Simulation summary

Compound	Case	Theory	Proportion of Mn 3d character in the vertically ionised molecular orbital [%]	Proportion of O 2p character in the vertically ionised molecular orbital [%]	Proportion of C 2p character in the vertically ionised molecular orbital [%]	r_rms (ionized orbital, vertical ionization) [Å]
gaseous Mn(CF3)(CO)4	name: tetracarbonyl(trifluoromethyl)manganese	ωB97M-V//ωB97X-D3(BJ)	77	12	9	1.4